Calculated properties

Q: What does r2SCAN give for Ni4LaKAs4 [P4/mmm, #123]?
A: The average surface energy γ_avg of the Wulff particle is 0.59 J m-2, the relative area of the most exposed facet family in the Wulff construction is 36 %, the flatness of the crystal's equilibrium form is 2, the elongation of the equilibrium crystal habit is 1, the Wadell sphericity of the Wulff polyhedron is 0.86 and the formation energy at a particle size of 5 nm is -0.556 eV/atom.

Q: What does r2SCAN+rVV10 give for AlIn3Cs4Si2P8 [P2_12_12, #18]?
A: The average surface energy γ_avg of the Wulff particle is 0.54 J m-2, the relative area of the most exposed facet family in the Wulff construction is 41 %, the flatness of the crystal's equilibrium form is 1.57, the elongation of the equilibrium crystal habit is 1.03, the Wadell sphericity of the Wulff polyhedron is 0.90 and the formation energy at a particle size of 5 nm is -0.429 eV/atom.

Q: What does r2SCAN+rVV10 give for AlZnLiS3 [Cmc2_1, #36]?
A: The average surface energy γ_avg of the Wulff particle is 0.58 J m-2, the relative area of the most exposed facet family in the Wulff construction is 41 %, the flatness of the crystal's equilibrium form is 2.02 and the formation energy at a particle size of 5 nm is -1.180 eV/atom.

Task: estimate the r2SCAN+rVV10 result for In7Bi2Se12 [R-3m, #166].
Answer: average surface energy γ_avg of the Wulff particle 0.24 J m-2, relative area of the most exposed facet family in the Wulff construction 57 %, flatness of the crystal's equilibrium form 3.24, elongation of the equilibrium crystal habit 1, Wadell sphericity of the Wulff polyhedron 0.72 and formation energy at a particle size of 5 nm -0.483 eV/atom

Task: estimate the r2SCAN+rVV10 result for GeNb3S6 [P6_3/mcm, #193].
Answer: average surface energy γ_avg of the Wulff particle 0.59 J m-2, relative area of the most exposed facet family in the Wulff construction 66 %, flatness of the crystal's equilibrium form 4.4, elongation of the equilibrium crystal habit 1 and formation energy at a particle size of 5 nm -1.011 eV/atom

Task: estimate the r2SCAN+rVV10 result for Y5RbTe14 [P2_1/m, #11].
Answer: average surface energy γ_avg of the Wulff particle 0.35 J m-2, relative area of the most exposed facet family in the Wulff construction 49 %, flatness of the crystal's equilibrium form 2.23, elongation of the equilibrium crystal habit 1.05, Wadell sphericity of the Wulff polyhedron 0.82 and formation energy at a particle size of 5 nm -1.071 eV/atom

Q: What does r2SCAN+rVV10 give for La3NTe [Pnma]?
A: The average surface energy γ_avg of the Wulff particle is 0.79 J m-2, the relative area of the most exposed facet family in the Wulff construction is 28 %, the flatness of the crystal's equilibrium form is 1.09, the elongation of the equilibrium crystal habit is 1.06, the Wadell sphericity of the Wulff polyhedron is 0.96 and the formation energy at a particle size of 5 nm is -1.205 eV/atom.

Task: estimate the r2SCAN result for Sc24Na2Sb6N21 [P-31m, #162].
Answer: average surface energy γ_avg of the Wulff particle 0.79 J m-2, relative area of the most exposed facet family in the Wulff construction 60 %, flatness of the crystal's equilibrium form 2.93, elongation of the equilibrium crystal habit 1, Wadell sphericity of the Wulff polyhedron 0.71 and formation energy at a particle size of 5 nm -1.721 eV/atom

Q: What does r2SCAN give for Fe10BaGe5 [P4/m, #83]?
A: The average surface energy γ_avg of the Wulff particle is 1.32 J m-2, the relative area of the most exposed facet family in the Wulff construction is 29 %, the flatness of the crystal's equilibrium form is 1, the elongation of the equilibrium crystal habit is 1.14, the Wadell sphericity of the Wulff polyhedron is 0.95 and the formation energy at a particle size of 5 nm is 0.086 eV/atom.

Q: What does r2SCAN+rVV10 give for InBaKP2 [Pbcm, #57]?
A: The average surface energy γ_avg of the Wulff particle is 0.47 J m-2, the relative area of the most exposed facet family in the Wulff construction is 43 %, the flatness of the crystal's equilibrium form is 1.55, the elongation of the equilibrium crystal habit is 1.29, the Wadell sphericity of the Wulff polyhedron is 0.86 and the formation energy at a particle size of 5 nm is -0.668 eV/atom.

Q: What does r2SCAN give for ZnTm6Sb2 [P-62m, #189] (face: (0 0 1))?
A: The average surface energy γ_avg of the Wulff particle is 1.07 J m-2, the relative area of the most exposed facet family in the Wulff construction is 39 %, the flatness of the crystal's equilibrium form is 1, the elongation of the equilibrium crystal habit is 1.1, the Wadell sphericity of the Wulff polyhedron is 0.97 and the formation energy at a particle size of 5 nm is -0.481 eV/atom.

Task: estimate the r2SCAN result for Gd3Sb5O12 [I-43m, #217].
Answer: average surface energy γ_avg of the Wulff particle 0.83 J m-2, flatness of the crystal's equilibrium form 1, elongation of the equilibrium crystal habit 1 and formation energy at a particle size of 5 nm -2.261 eV/atom

Task: estimate the r2SCAN result for Ti2SrRb2O6 [I4/mmm, #139].
Answer: average surface energy γ_avg of the Wulff particle 0.28 J m-2, relative area of the most exposed facet family in the Wulff construction 66 %, flatness of the crystal's equilibrium form 3.64, elongation of the equilibrium crystal habit 1, Wadell sphericity of the Wulff polyhedron 0.68 and formation energy at a particle size of 5 nm -2.892 eV/atom

Task: estimate the r2SCAN+rVV10 result for SbS [C2/c].
Answer: average surface energy γ_avg of the Wulff particle 0.19 J m-2, relative area of the most exposed facet family in the Wulff construction 41 %, flatness of the crystal's equilibrium form 1.11, elongation of the equilibrium crystal habit 1.15, Wadell sphericity of the Wulff polyhedron 0.93 and formation energy at a particle size of 5 nm -0.194 eV/atom

Q: What does r2SCAN give for Co2TiZr [Fm-3m, #225]?
A: The average surface energy γ_avg of the Wulff particle is 2.11 J m-2, the flatness of the crystal's equilibrium form is 1, the elongation of the equilibrium crystal habit is 1, the Wadell sphericity of the Wulff polyhedron is 0.93 and the formation energy at a particle size of 5 nm is -0.069 eV/atom.

Q: What does r2SCAN+rVV10 give for Cs3Sc2Te4 [P-3m1] (remark: with most of the surface rearranged)?
A: The average surface energy γ_avg of the Wulff particle is 0.27 J m-2, the relative area of the most exposed facet family in the Wulff construction is 58 %, the flatness of the crystal's equilibrium form is 1.36, the elongation of the equilibrium crystal habit is 1, the Wadell sphericity of the Wulff polyhedron is 0.88 and the formation energy at a particle size of 5 nm is -1.208 eV/atom.

Q: What does r2SCAN give for TiB3O6 [P63/m]?
A: The average surface energy γ_avg of the Wulff particle is 0.60 J m-2, the relative area of the most exposed facet family in the Wulff construction is 75 %, the flatness of the crystal's equilibrium form is 2.3, the elongation of the equilibrium crystal habit is 1, the Wadell sphericity of the Wulff polyhedron is 0.82 and the formation energy at a particle size of 5 nm is -2.611 eV/atom.

Task: estimate the r2SCAN result for Zr4NbHgCdTlB8 [P3m1].
Answer: average surface energy γ_avg of the Wulff particle 0.86 J m-2, relative area of the most exposed facet family in the Wulff construction 74 %, flatness of the crystal's equilibrium form 5.25, elongation of the equilibrium crystal habit 1, Wadell sphericity of the Wulff polyhedron 0.59 and formation energy at a particle size of 5 nm -0.617 eV/atom

Q: What does r2SCAN+U give for K2LiCrF6 [Fm-3m]?
A: The average surface energy γ_avg of the Wulff particle is 0.50 J m-2, the relative area of the most exposed facet family in the Wulff construction is 58 %, the flatness of the crystal's equilibrium form is 1, the elongation of the equilibrium crystal habit is 1, the Wadell sphericity of the Wulff polyhedron is 0.94 and the formation energy at a particle size of 5 nm is -3.132 eV/atom.

Task: estimate the r2SCAN+rVV10 result for HfS2 [Pnma, #62].
Answer: average surface energy γ_avg of the Wulff particle 0.49 J m-2, relative area of the most exposed facet family in the Wulff construction 53 %, flatness of the crystal's equilibrium form 2.7, elongation of the equilibrium crystal habit 1.22, Wadell sphericity of the Wulff polyhedron 0.76 and formation energy at a particle size of 5 nm -1.685 eV/atom

Q: What does r2SCAN+rVV10 give for Na2ThBr4Cl2 [P42/mnm] (face: (0 0 1))?
A: The average surface energy γ_avg of the Wulff particle is 0.20 J m-2, the relative area of the most exposed facet family in the Wulff construction is 49 %, the flatness of the crystal's equilibrium form is 1, the elongation of the equilibrium crystal habit is 1.04, the Wadell sphericity of the Wulff polyhedron is 0.91 and the formation energy at a particle size of 5 nm is -1.979 eV/atom.

Q: What does r2SCAN+rVV10 give for Sc2Te3 [P2/m, #10]?
A: The average surface energy γ_avg of the Wulff particle is 0.47 J m-2, the relative area of the most exposed facet family in the Wulff construction is 33 %, the flatness of the crystal's equilibrium form is 1.36, the elongation of the equilibrium crystal habit is 1.2, the Wadell sphericity of the Wulff polyhedron is 0.85 and the formation energy at a particle size of 5 nm is -1.289 eV/atom.

Task: estimate the r2SCAN+rVV10 result for RuNa4H6 [P4/mnc, #128] (face: (0 0 1)).
Answer: average surface energy γ_avg of the Wulff particle 0.58 J m-2, relative area of the most exposed facet family in the Wulff construction 72 %, flatness of the crystal's equilibrium form 1.06, elongation of the equilibrium crystal habit 1, Wadell sphericity of the Wulff polyhedron 0.91 and formation energy at a particle size of 5 nm -0.267 eV/atom

Task: estimate the r2SCAN+rVV10 result for Sc3Mg2S5 [I4/mmm, #139] (face: (0 0 1)).
Answer: average surface energy γ_avg of the Wulff particle 0.73 J m-2, relative area of the most exposed facet family in the Wulff construction 57 %, flatness of the crystal's equilibrium form 1.19, elongation of the equilibrium crystal habit 1, Wadell sphericity of the Wulff polyhedron 0.82 and formation energy at a particle size of 5 nm -1.838 eV/atom